DFT results

[one-shot HSE06 on r²SCAN+rVV10 orbitals and geometries] free-standing (112) slab of tetragonal (P42/nmc) Hf₀.₅Zr₀.₅O₂ with 8 cation layers, orientation given in the axes of a 3.6 × 3.6 × 5.2 Å cell, Hf planes alternating with Zr planes, 1 H₂O per surface, in-plane cell area 37 Å² (remark: the same calculation in r2SCAN+rVV10 missed its lab check; it may have no barrier to the lower form; rough, as the bare film leaves this phase; only metastable): energy change from the bare film (per H2O taken up, negative if favorable) = -1.868 eV
[HSE06 on r²SCAN+rVV10 geometries] a free-standing (001) film of 6 cation layers cut from polar orthorhombic (Pca21) ZrO2, polar axis c, with 2 × (O replaced by 2 F) on each face per 27 Å² cell, faces named by its polarization as cut (remark: not checked against measurements; the film left that phase as it relaxed, and what it became depends on the search; rough, as the bare film leaves this phase): energy change from the bare film (per O replaced by 2 F, taking up HF and giving off H2O, negative if favorable) = -2.501 eV
[r²SCAN+rVV10] freestanding HfO₂ thin film with (111) surfaces and 5 cation layers derived from the cubic P-43m structure, NH substituted for O on both faces, 2 per face per 44 Å² cell (remark: not checked against measurements; the film left that phase as it relaxed, and what it became depends on the search; the bare film was held to its symmetry): energy change from the bare film (per O replaced by NH, taking up NH3 and giving off H2O, negative if favorable) = 0.886 eV